First-principles data

an O vacancy in amorphous In-Al oxide (In:Al = 2:1), mean over 3 sites with 2 In + 1 Al around the O site, Fermi level at the conduction band minimum, against ½O2 | HSE (remark: a learned potential made the glass; not checked against measurements) | defect formation energy E^f[X^q] for q = +2 3.05 eV
clean (110)-oriented GaAs surface, C atom (bonded to 2 H, C and Ga; C-C 1.53 Å, C-Ga 2.06 Å) of intact adsorbed GaEt3, 0.74 nm⁻² coverage | r²SCAN+rVV10 (remark: at best metastable, as a reacted form is lower) | smallest bond length d(C–H) 1.09 Å | longest C–H bond length 1.10 Å | vertical position with respect to the top non-H surface atom prior to adsorption 1.5 Å
single Ni adatom on 1.5% biaxially tensile-strained Cu(110) | transition-state theory on r²SCAN+rVV10 (remark: not checked against measurements; the adatom is metastable, as it's lower once it enters or rearranges the surface; the prefactor is assumed, and may be tenfold off) | kex per path, adatom ↔ surface atom (T = 25 °C) 1.3e+06 s⁻¹ | kex per path, adatom ↔ surface atom (T = 100 °C) 2.5e+07 s⁻¹ | kex per path, adatom ↔ surface atom (T = 250 °C) 6.8e+08 s⁻¹ | kex per path, adatom ↔ surface atom (T = 400 °C) 4.3e+09 s⁻¹
α-cristobalite SiO2(101) with 4.9 single silanols per nm², band of the Si-O stretch of OH bonded to Si (mixed with the motion of the slab's own bonds; the higher in wavenumber of 2 such; one mode per cell) at the reacting site before the step O-MoCl4* + H2O → O-MoCl3(OH)* + HCl (earlier: MoCl5 binds at O-H and loses Cl as HCl), 1.6 nm² cell | GGA-PBEsol (remark: such values missed their lab check in r2SCAN+rVV10) | harmonic frequency ω 950 cm⁻¹
gaseous Ge(NHMe)(NEtMe), name: (ethylmethylamido)(methylamido)germanium | binary-encounter-Bethe (BEB) theory on G0W0 levels//ωB97X-D3(BJ) (remark: not checked against measurements) | rate coefficient for ionization by electron impact (Maxwell–Boltzmann distribution, k_BT_e = 2 eV) 8.7e-16 m³/s | rate coefficient for ionization by electron impact (Maxwell–Boltzmann distribution, k_BT_e = 3 eV) 5.8e-15 m³/s | rate coefficient for ionization by electron impact (Maxwell–Boltzmann distribution, k_BT_e = 5 eV) 3.3e-14 m³/s | rate coefficient for ionization by electron impact (Maxwell–Boltzmann distribution, k_BT_e = 10 eV) 1.6e-13 m³/s
bare (101) surface of anatase TiO₂, surface Ti atom (bonded to 5 O, and to Cl of the adsorbate; 0.8 Å below the adsorbate-free surface's top heavy atom; one of 3 alike) beside intact adsorbed ZrCl4, 0.86 nm⁻² coverage | HSE06 ΔSCF on r²SCAN+rVV10 geometries (remark: its lab check passed, but had no case like this; its calibration, in a metal, may not carry over; less sure, as electrons probably drifted into a level that the hole pulls down; less sure for a transition metal in a compound) | Ti 2p3/2 binding energy (referenced to the vacuum level of the adsorbate-free surface, calibrated to one measured line) 463.67 eV
Ag solute at the (213̄1) twin boundary in hexagonal close-packed Ru, preferred segregation site, areal solute density 1/0.93 nm⁻² | r²SCAN | nearest Ru neighbor distance of the Ag solute 2.64 Å | Bader charge of the Ag solute -0.12 e | Voronoi volume of the Ag solute 15.8 Å^3
adsorbate-free Ta(110), reaction Me* → CH2* + H* (ligand's decomposition on a metal; following CH4 → Me* + H), surface cell area 1.23 nm² | r²SCAN+rVV10 | Bader charge of the reacting C atom at the transition state -0.82 e | Bader charge of the reacting H atom at the transition state -0.25 e
beta-Ga₂O₃, As on the Ga site, Ga site type: 6 × O at mean 2.00 Å, spin polarization 1 μB at q = +1 and 0 μB at q = 0, metastable minimum used for q = +1 | HISS + one-dimensional multiphonon theory with HSE06 coupling (remark: one charge is never the lowest (negative U); the host also self-traps holes; depends on where the coupling is taken; such values missed their lab check badly, and real capture can be far faster) | direct nonradiative multiphonon hole capture cross section at T = 300 K, initial charge state 0 4.7e-24 cm²
amorphous In-Zn mixed oxide with a molar In-to-Zn ratio of 1:5, O atom (neighbours Zn at 1.95 Å (which has 4 O), In at 2.11 Å (6 O), In at 2.14 Å (6 O); 3.74 Å from the defect) at an O vacancy with one H 2.7 Å away (charge -1; as H on metal; the missing O was bonded to 4 Zn; the metals nearest to the vacant site are Zn at 1.6 Å, Zn at 1.7 Å, Zn at 1.7 Å, Zn at 2.8 Å and Zn at 3.1 Å) | HSE06 ΔSCF on r²SCAN geometries (remark: not checked against measurements; a learned potential made the glass; metals trap two of the electrons, and in HSE06 such forms are almost never as stable as charge +1; without the cell's charged background, about 0.2 eV higher per unit of positive charge) | O 1s chemical shift in binding energy, referenced to the average of all O sites in the defect-free film -0.55 eV
substitutional Ir at the Ni site 5.0 Å below the Ni/Si-terminated NiSi(010) surface, lattice constants ordered b < a < c | BEEF-vdW on rescaled rev-vdW-DF2 geometries (remark: the same calculation in rev-vdW-DF2 missed its lab check on pure metals) | substitution energy ΔE_sub (Ir source: solid Ir, Ni sink: bulk ferromagnetic Ni) -0.35 eV
beta-SiC, Zn on the Si site, 3C polytype, charge +1, spin 3/2, about Td symmetry, nucleus: Si with 4 C at 1.87 to 1.89 Å, 1.87 Å from the atom with the most spin, mean of 12 alike | DD-PBE0 on HSE06 geometries (remark: the isotropic part lacks core polarization) | isotropic ²⁹Si hyperfine parameter A_iso 6.85 MHz | ²⁹Si anisotropic HFCC A_aniso (A∥ = A_iso + 2A_aniso) -0.54 MHz
2H-WSe₂, O on the Se site complexed with an interstitial H atom, 2H polytype, at the measured lattice, charge 0, C3v symmetry, local vibrational mode: the highest of 4, mainly a stretch of O-H | r²SCAN | mode kinetic energy fraction on the defect H 0.94 | mode kinetic energy fraction on the defect O 0.06 | angle between the c axis and the displacement of the defect H atom 0 °
the reaction C6H6* → CHCHCHCHCHCH* on Ir(100) | harmonic transition-state theory on RPBE//rev-vdW-DF2 | log10 k_fwd (s⁻¹) at 200 °C -3.3 | log10 k_fwd (s⁻¹) at 300 °C -0.5 | log10 k_fwd (s⁻¹) at 400 °C 1.5 | log₁₀ of the backward rate constant kb (s⁻¹) at 300 °C 2.1 | log10 γ at 300 °C, γ = reaction probability per gas-surface collision -5.5
zinc-blende ZnSe in No. 216, interstitial H atom complexed with an interstitial H atom, Q = 0 e, point symmetry -42m (D2d) | r²SCAN | bond length r(H–H) in the defect center (64-site supercell, one k point) 0.744 Å | net μ_spin 0 Bohr magnetons
gaseous SnBr, name: tin monobromide | binary-encounter-Bethe (BEB) theory on G0W0 levels//ωB97X-D3(BJ) (remark: this method missed its lab check) | peak electron-impact TICS 9.69 Å²